Computed values

1. unsupported 6-cation-layer Hf₀.₅Zr₀.₅O₂ (101) slab cleaved from the tetragonal P42/nmc phase, Miller indices for a 3.6 × 3.6 × 5.2 Å cell, alternating Hf and Zr planes, unpassivated, 1 Be_Hf + 1 V_O per 45 Å² cell, dopants in the surface cation layer: r²SCAN on r²SCAN+rVV10 geometries (remark: the same calculation in r2SCAN+rVV10 missed its lab check; the doped film is only metastable; the doped film is only metastable with the dopants in the middle; includes a rearrangement of a face with the dopants in the middle) segregation energy of Be from the film's middle, negative if favorable -1.435 eV per Be